We ran PBE on monoclinic Nb3WC2 in Cm, monoclinic (remark: doubtful: it includes the strain energy of another functional's geometry) and found that its formation enthalpy is -0.47 eV atom⁻¹. We ran MACE-MPA-0 (machine-learned potential) on Pd3Ga2AlI2 in I-4m2 (remark: doubtful: it includes the strain energy of another functional's geometry) and found that its formation enthalpy is -0.45 eV atom⁻¹. We ran PBEsol on tetragonal MoTiCN in P4/mmm, tetragonal (remark: doubtful: it includes the strain energy of another functional's geometry) and found that its formation enthalpy is -0.78 eV atom⁻¹. We ran SevenNet-l3i5 (machine-learned potential) on rhombohedral MgZnSn2O6 in R3, rhombohedral and found that its formation enthalpy is -1.80 eV atom⁻¹. When α-PbO2-type GeO2 in Pbcn is calculated with MACE-MPA-0+D3(BJ) (machine-learned potential), the formation enthalpy is -1.86 eV atom⁻¹. Experiment gives GeO2 (phase not stated) a formation enthalpy of -580 kJ/mol, or -2 eV/atom (298 K). When rhombohedral Cd2AsBr in R3m, rhombohedral is calculated with rVV10 (remark: doubtful: it includes the strain energy of another functional's geometry), the formation enthalpy is -0.40 eV atom⁻¹. When HfTiSe2Te2 in P3m1 is calculated with r2SCAN+rVV10, the formation enthalpy is -1.15 eV atom⁻¹. When tetragonal CaTiB4C4 in P4/m, tetragonal is calculated with LDA (remark: doubtful: it includes the strain energy of another functional's geometry), the formation enthalpy is -0.26 eV atom⁻¹. When HfTa3Si4 in Pmm2 is calculated with r²SCAN (remark: doubtful: it includes the strain energy of another functional's geometry), the formation enthalpy is -0.28 eV atom⁻¹. We ran optB86b-vdW on trigonal TaSiC2 in P3m1, trigonal (remark: doubtful: it includes the strain energy of another functional's geometry) and found that its formation enthalpy is 0.35 eV atom⁻¹. When trigonal MnNi2 in P-3m1, trigonal is calculated with PBE, the formation enthalpy is 0.05 eV atom⁻¹. When Sn2Si4C5Ge in Cm is calculated with optB86b-vdW (remark: doubtful: it includes the strain energy of another functional's geometry), the formation enthalpy is 0.27 eV atom⁻¹. We ran PBE+U on orthorhombic Y2FeSbO7 in Imma, orthorhombic and found that its formation enthalpy is -2.90 eV atom⁻¹. When orthorhombic RuPtS4 in Cmmm, orthorhombic is calculated with LAK (remark: doubtful: it includes the strain energy of another functional's geometry), the formation enthalpy is -0.21 eV atom⁻¹. We ran PET-MAD-S 1.6+D3(BJ) (machine-learned potential) on tetragonal Cs2CaH2Cl2 in P4/mmm, tetragonal and found that its formation enthalpy is -1.51 eV atom⁻¹. When hexagonal PbCdSe2 in P-6m2, hexagonal is calculated with PBE (remark: doubtful: it includes the strain energy of another functional's geometry), the formation enthalpy is -0.36 eV atom⁻¹. We ran PBE on C15 CaPt2 in Fd-3m, cubic and found that its formation enthalpy is -0.93 eV atom⁻¹. We ran SevenNet-0 (machine-learned potential) on Pb6C5Ge in P3m1 and found that its formation enthalpy is 1.35 eV atom⁻¹. We ran PBE on trigonal NbZrSnO6 in P3m1, trigonal and found that its formation enthalpy is -2.40 eV atom⁻¹. When hexagonal Zr2Mo2C3Si in P63mc, hexagonal is calculated with PBEsol, the formation enthalpy is -0.54 eV atom⁻¹. We ran MACE-MPA-0 (machine-learned potential) on ScRh5 in P6/mmm and found that its formation enthalpy is -0.16 eV atom⁻¹. When monoclinic Ge3SeTe2 in C2/m, monoclinic is calculated with LDA (remark: doubtful: it includes the strain energy of another functional's geometry), the formation enthalpy is -0.12 eV atom⁻¹. We ran optB88-vdW on tetragonal BaLaC12 in P4/mmm, tetragonal (remark: doubtful: it includes the strain energy of another functional's geometry) and found that its formation enthalpy is 1.50 eV atom⁻¹. We ran LDA on trigonal In2Ge2O5 in P-3m1, trigonal and found that its formation enthalpy is -1.24 eV atom⁻¹.